amorphous InGaZnO4 of low density (4.75 g/cm³), O atom (bonded to 1 In, 1 Ga and 2 Zn; 3.11 Å from the defect) at an O vacancy (charge 0; the missing O was bonded to 3 In; nearest metals In at 1.7 Å, In at 1.9 Å, In at 2.0 Å, Zn at 3.1 Å and Zn at 3.4 Å) by LAK on r2SCAN geometries (remark: such values missed their lab check; a learned potential made the glass) → ¹⁷O quadrupolar coupling constant C_Q 3.36 MHz